Computed values

## Al$_{2}$CuTi [R3m]
PET-OMat-S (machine-learned potential) results
mean atomic volume: 15.3 Å^3/atom